Computed values

Crystal  Space group  Case  Method  Result
Cd3HgS2Se2  R3m  biaxial ε∥ = +2%, (10-10) plane  DFT (r2SCAN)  wavenumber of the lowest-lying optical phonon at the Brillouin zone centre (negative if imaginary) 22.95 1/cm
KAlGeO4  I-4  using the KAlSiO4 cell parameters  DFT (PBEsol)  wavenumber of the lowest-lying optical phonon at the Brillouin zone centre (negative if imaginary) 106.6 1/cm; relative permittivity εr (electronic contribution, averaged over directions) 2.615; direction-averaged n(0) 1.617; refractive index difference ne − no -0.007
La7In  Fm-3m  uniaxial [110] strain of +4.5%, laterally clamped  hybrid DFT (HSE06)  wavenumber of the lowest-lying optical phonon at the Brillouin zone centre (negative if imaginary) -38.74 1/cm
PbMg3SSe3  Pmm2  -  DFT (r2SCAN)  wavenumber of the lowest-lying optical phonon at the Brillouin zone centre (negative if imaginary) 32.62 1/cm; relative permittivity εr (electronic contribution, averaged over directions) 5.152; direction-averaged n(0) 2.270
Ga5N3As2  R3m  +2% (10-10) biaxial strain, out-of-plane dimension fixed  DFT (r2SCAN)  wavenumber of the lowest-lying optical phonon at the Brillouin zone centre (negative if imaginary) 52.99 1/cm
Os4Al3Si  P4/mmm  -  hybrid DFT (HSE06)  wavenumber of the lowest-lying optical phonon at the Brillouin zone centre (negative if imaginary) 71.58 1/cm
ZrOsIrAl  F-43m  -  PET-OMAD-S+D3(BJ) (machine-learned potential)  wavenumber of the lowest-lying optical phonon at the Brillouin zone centre (negative if imaginary) 176.6 1/cm; orientation-averaged phonon thermal conductivity at 300 K 23.00 W/(m·K); average κL at 300 K (isotopically pure) 23.86 W/(m·K)
InGaP2  R3m  -  DFT (PBEsol)  wavenumber of the lowest-lying optical phonon at the Brillouin zone centre (negative if imaginary) 45.49 1/cm